Na2MgCl2Br2 (space group Cmmm) | HSE06 | average electron effective mass 0.36 m_e
B1 NbC | AM05 | electronic density of states near the Fermi level (within about 0.2 eV) 0.356 states/eV per atom | ⟨vF⟩ 8.279 10⁵ m/s | Voigt–Reuss–Hill shear modulus 217.2 GPa | Hill-averaged Young's modulus 531.4 GPa | single-crystal elastic constant C11 721.8 GPa | single-crystal elastic constant C12 118.7 GPa [measured: shear modulus = 188 GPa (B1, 300 K), Young's modulus = 580 GPa, C11 = 620 GPa (rock salt, single crystal), C12 = 200 GPa (rock salt, single crystal)]
Sc5Pt4Li (space group P4/mmm), -2.4% biaxial strain in the (001) plane | LDA (VWN) | electronic density of states near the Fermi level (within about 0.2 eV) 0.857 states/eV per atom
Mn2RuInN (space group P4/mmm) | SCAN (remark: doubtful) | enthalpy of formation -0.2 eV/atom
Zr2InN MAX phase, (0001) biaxial strain, ε∥ = +1.6%, ε⊥ = 0 | r2SCAN+rVV10 | electronic density of states near the Fermi level (within about 0.2 eV) 0.419 states/eV per atom | strain energy per atom 8.689 meV/atom | mean in-plane stress σ∥ (positive = tensile) 4.924 GPa
Ti2MoWAg6Al6 (space group Fmmm), +2.4% [010] uniaxial strain | EAM (force field) | volume per atom 17 Å³ per atom
CaPt3Si2 (space group P6/mmm), at the lattice parameters of CaNi3Si2 | r2SCAN | bulk elastic modulus 413 GPa
NiMoSb2 (space group P63/mmc) | r2SCAN | single-crystal elastic constant C33 226.3 GPa | single-crystal elastic constant C44 112.5 GPa | Poisson's ratio νH in the Hill approximation 0.284 | longitudinal acoustic velocity (polycrystalline average) 5.057 km/s | aggregate shear-wave velocity VS 2.778 km/s | Debye temperature from elastic wave velocities 347.6 K
ordered IrAl0.5Ga0.5 (space group Fm-3m) | r2SCAN | bulk elastic modulus 252 GPa
Pd6SbTe2 (space group I4mm) | PET-OMat-S (machine-learned potential) (remark: without LO-TO splitting) | highest Γ-point phonon frequency 193 cm^-1
LaSr3Pd (space group I4mm) | r2SCAN | ρ 3.800 g cm⁻³ | mean nearest-neighbor separation 2.916 Å | lattice parameter a 6.114 Å | lattice parameter c 11.88 Å | average first-shell bond length around the La site 2.688 Å
Mg2ZrTiN4 (space group P2/m) | r2SCAN | lattice parameter a 5.365 Å | unit-cell parameter b 3.120 Å | lattice parameter c 5.392 Å | ρ 4.758 g cm⁻³ | mean nearest-neighbor separation 2.159 Å | interaxial angle β in the conventional cell 109.5 °
CuSnF6 (space group P-31c) | LDA+U | calculated VBM–CBM gap 0.0 eV
ordered SnTe0.75Se0.25 (space group Pm-3m) | HSE06 | enthalpy of formation -0.3 eV/atom
Ba2SrInO (space group P4/mmm) | LAK | enthalpy of formation -1.4 eV/atom
Mg3BN3 (space group P4/mmm), (001) biaxial strain, ε∥ = +2%, ε⊥ = 0 | HSE12s | calculated VBM–CBM gap 1.2 eV
Sc5Tl3 (space group P4/mmm) | TM (remark: doubtful: it includes the strain energy of another functional's geometry) | enthalpy of formation -0.3 eV/atom
Ti2InN (space group R3m) | optPBE-vdW | electronic density of states near the Fermi level (within about 0.2 eV) 0.628 states/eV per atom | ⟨vF⟩ 2.455 10⁵ m/s
C10H10Br6IN2P (space group C2/m), at 3 GPa | HSE06+D3 | lattice parameter a 13.20 Å | unit-cell parameter b 6.598 Å | lattice parameter c 9.634 Å | ρ 3.176 g cm⁻³ | mean nearest-neighbor separation 1.424 Å | distance from bromine to the closest atom in its first coordination shell 2.307 Å
Li3VO4 (space group I4/mmm), at the lattice parameters of Li3NbO4 | PBEsol | bulk elastic modulus 70 GPa
Nb4Mn3Fe (space group Pmmm) | PBEsol | volume per atom 14 Å³ per atom
YNiSb (space group F-43m), -1.6% biaxial strain in the (001) plane | PET-MAD-S 1.6 (machine-learned potential) | strain energy per atom 7.392 meV/atom | mean in-plane stress σ∥ (positive = tensile) -3.659 GPa
C7H5Br2NO2 (space group P-1), under 1.5 GPa | HSE06+D3 | calculated VBM–CBM gap 3.7 eV
Pd2Ni (space group I4/mmm), ↑↓↑↓ spin stacking of (110) planes | HSE03 (remark: doubtful: the run may have ended in a false, metastable or unconverged electronic or spin state) | electronic density of states near the Fermi level (within about 0.4 eV) 0.438 states/eV per atom | largest local magnetic moment (spin contribution) 1.361 μ_B